cubic titanium(III) nitride [Fm-3m], Ar_{i} center, most stable site, Ar takes a site of N and pushes that atom out, Ar next to 6 N and 6 Ti, host N displaced off the lattice sites / r²SCAN / energy quantum of the softest of the three localised argon vibrations with the host held fixed: 30 meV / intermediate ħω of the three localized Ar modes in a rigid host lattice: 35 meV / vibrational quantum hν of Ar in a rigid host (stiffest of three modes): 42 meV